r2SCAN predicts that zinc blende ZnO with Mg on 25% of the cation sites (stress-free, one quasi-random Zn36Mg12O48 cell) (remark: not checked against measurements) has an energy relative to the wurtzite phase of 25.3 meV per formula unit.
PBEsol gives the band of the Si-H stretch of SiH3 bonded to Si (the lower in wavenumber of 2 such; one mode per cell) at the reacting site after the step SiH4(g) → SiH3* + H* (at an atom of a step's edge and the lower terrace's nearest (bare Si and bare C); with very narrow terraces) on otherwise H-covered 4H-SiC(000-1) with bilayer steps (2.6 nm² cell) (remark: the product may have lower forms) a harmonic wavenumber of 2091 cm-1.
ωB97M-V//ωB97X-D3(BJ) gives the gas-phase dissociative ionization e⁻ + WCl5(OEt) → WCl4(OEt)⁺ + Cl + 2 e⁻ (remark: not checked against measurements) a thermochemical threshold energy at 0 K of 10.21 eV.
LAK on r²SCAN geometries gives a Zn atom (neighbours O at 1.87, 1.88 and 1.92 Å; nearest metal In at 3.02 Å; 2.2 Å from the defect) at an O vacancy (charge +2; the missing O was bonded to 1 In, 1 Ga and 1 Zn; nearest metals In at 2.2 Å, Zn at 2.2 Å, Ga at 2.8 Å, Zn at 3.1 Å and In at 3.5 Å) in a-InGaZnO₄ at a low density of 5.24 g/cm³ (remark: such values missed their lab check; a learned potential made the glass; includes a lasting rearrangement of the glass) a quadrupole coupling C_Q of ⁶⁷Zn of 47.8 MHz and a field-gradient asymmetry η of 0.44.
rev-vdW-DF2 predicts that Mo(C₂H₄)F₅* on Mo(110) (remark: this method missed its lab check; some starts fell apart, so it may be short-lived) has a formation energy (against Mo(s), CH4(g), HF(g) and H2(g)) of -2.74 eV.
HSE06 on r²SCAN geometries gives a Ga atom (bonded to 4 O at 1.82 to 1.85 Å) in amorphous indium gallium zinc oxide with an atomic ratio of In:Ga:Zn = 1:3:2 (melt-quench model no. 3, without defects) (remark: such values missed their lab check; a learned potential made the glass) a quadrupole coupling C_Q of ⁷¹Ga of 11.3 MHz.
r²SCAN+rVV10 gives the reaction Si-N + HBr → Si-Br + H-N of one molecule with one Si-N bond in amorphous Si₃₆N₂₂C₂₈H₅₄ (SiCN:H, [H] = 39 at.%) (a single 1.77 Å bond taken as typical, Si under attack has 3 Si–N and 1 Si–C bonds, leaving N bridges 3 Si with angles of 118° and 122° to the attacked bond) (remark: this method missed its lab check on reaction energies; the glass is a bond-switching model) a reaction energy (from the free gas and the empty glass, negative if favourable) of -0.70 eV.
HSE06 on r²SCAN geometries gives an O atom (bonded to 3 Ga; 3.37 Å from the defect) at interstitial H (charge +1; as a hydroxyl; nearest metals Ga at 2.5 Å, Ga at 2.5 Å, Zn at 2.5 Å, Zn at 2.5 Å and Ga at 2.6 Å) in amorphous ternary oxide containing gallium and zinc in a mole ratio of 5 to 1 (remark: such values missed their lab check; a learned potential made the glass; includes a lasting rearrangement of the glass) a quadrupole coupling C_Q of ¹⁷O of 3.30 MHz.